Calculated properties

compound & space group & system & theory & result \\
\hline
triclinic Sc4VFe3O12 & P-1 & - & DFT-r2SCAN & density of states within about 0.4 eV of the Fermi level 0.311 states/eV per atom; spin polarisation near the Fermi level -38.76 %; largest spin moment on one atom 3.927 μB; energy of mixing from ScVO3 and ScFeO3 in the Pnma structure -1.692 meV/atom \\
monoclinic Sn2Ge3 & C2/c & In at the Sn position (next to 4 Ge), 1 in 12 & optPBE-vdW & density of states within about 0.4 eV of the Fermi level 0.173 states/eV per atom \\
cubic MgRuCoSi & F-43m & neutral antisite Ru on the Co sublattice, 32-atom cell & DFT (LDA) & density of states within about 0.4 eV of the Fermi level 0.668 states/eV per atom \\
YC2 & C2/m & - & DFT-r2SCAN & density of states within about 0.4 eV of the Fermi level 0.111 states/eV per atom \\
orthorhombic TaNb5As3P3 & Imm2 & neutral Nb-site vacancy (site 2 of 5), 48-atom cell & DFT-PBEsol & density of states within about 0.4 eV of the Fermi level 0.396 states/eV per atom \\
orthorhombic Y5AgZn2 & Fmmm & Lu at the Y position (15-fold site), 1 in 20 & rev-vdW-DF2 & density of states within about 0.4 eV of the Fermi level 1.176 states/eV per atom \\
hexagonal ZrAgAl & P63/mmc & Hg at the Al position, 1 in 12 & SCAN+rVV10 & density of states within about 0.4 eV of the Fermi level 0.674 states/eV per atom \\
monoclinic CaPt3B & Pm & neutral Ca-site vacancy, 30-atom cell & DFT-HSE06 & density of states within about 0.4 eV of the Fermi level 0.287 states/eV per atom \\